diffusion of the pair of substitutional As and a vacancy on Si sites along the coincidence interface of tetragonal MoSi2(110) with Ta-terminated WC-type TaN(0001), 4:9 heterointerface supercell, azimuthal angle 0.1°, misfit strain of 2.8% and 2.5% accommodated in TaN by GGA-PBEsol (remark: the same calculation in r2SCAN missed its lab check; an idealized interface) -> segregation energy from the same defect in bulk MoSi2 (negative if bound) -1.27 eV
diffusion of the pair of substitutional As and a vacancy on Si sites along the (114)[1-10] symmetric tilt grain boundary in C11b MoSi2 by r2SCAN meta-GGA (remark: not checked against measurements) -> segregation energy from the same defect in bulk MoSi2 (negative if bound) -2.36 eV